Simulation summary

crystal; system; functional; remark; result
an adlayer of tmeda on Si-terminated CoSi2(111); 1.49 nm² cell, tmeda: tetramethylethylenediamine; rev-vdW-DF2; -; "work function at a coverage of 0.7 per nm² 3.58 eV; average Bader charge per adsorbate at a coverage of 0.7 nm⁻² 0.01 e; work function at a coverage of 1.3 per nm² 2.79 eV; average Bader charge per adsorbate at a coverage of 1.3 nm⁻² -0.02 e; work function at a coverage of 2.7 per nm² 2.54 eV; average Bader charge per adsorbate at a coverage of 2.7 nm⁻² -0.05 e"
gas-phase dissociation Mg(SMe)2 → Mg(SMe) + SMe; -; PBE0-D3(BJ)//ωB97X-D3(BJ); not checked against measurements; energy required to break the bond at T = 0 K 3.05 eV
gaseous CoCp⁻; anion of: (cyclopentadienyl)cobalt; ωB97M-V//ωB97X-D3(BJ); a structure keeps a stray imaginary mode; GS spin multiplicity 4
gas-phase dissociation CuCp(PH3) → CuCp + PH3; -; B2GP-PLYP-D3(BJ)//ωB97X-D3(BJ); not checked against measurements; energy required to break the bond at T = 0 K 1.95 eV
w-ZnO:Sr with Sr at 8.33% of cation sites; stress-free, one quasi-random Zn44Sr4O48 cell, single domain; PBEsol; the same calculation in r2SCAN+rVV10 missed its lab check; "piezoelectric charge coefficient (d33) 15.0 pm/V; piezoelectric charge coefficient (d31) -7.3 pm/V; piezoelectric charge coefficient (d15) -14.2 pm/V; piezoelectric strain coefficient d33,f of a laterally clamped film, along c 6.91 pm/V"
PH* → H* + P* on Al/Ni-terminated NiAl(110); -; harmonic transition-state theory on rev-vdW-DF2; this method missed its lab check on barriers; "log10 of the forward rate coefficient in s⁻¹ at 200 °C 10.7; log10 of the forward rate coefficient in s⁻¹ at 300 °C 11.3; log10 of the forward rate coefficient in s⁻¹ at 400 °C 11.6; log₁₀(k_−1/s⁻¹), reverse step, per site with θ = 1 for each reacting adsorbate, T = 300 °C 9.4"
Ge(100)-(2×1), with one Cl on each dimer atom; etch step (*Ge)2(*GeCl)GeCl + HF(g) → (*Ge)2(*GeCl)GeF + HCl(g) (HF replacing Cl), 1.28 nm² cell; transition-state theory on r2SCAN+rVV10; this method missed its lab check on barriers; "log10(r/s⁻¹) for barrier crossing per vacant site from the gas at 1 Torr and 25 °C -8.4; log10(r/s⁻¹) for barrier crossing per vacant site from the gas at 1 Torr and 250 °C -3.6; log10(r/s⁻¹) for barrier crossing per vacant site from the gas at 1 Torr and 600 °C -1.0; log10 of the forward rate constant (s⁻¹) at 25 °C, starting from the adsorbed reactant -4.0; log10 of the forward rate constant (s⁻¹) at 250 °C, starting from the adsorbed reactant 3.2; log10 of the forward rate constant (s⁻¹) at 600 °C, starting from the adsorbed reactant 7.0"
zinc-blende GaN doped with 18.8% Zn on the cation sublattice and compensated by 6.25% vacancies on the N sublattice; stress-free, one quasi-random Ga39Zn9N45 cell; r2SCAN+rVV10; -; volume per cation 23.29 Å3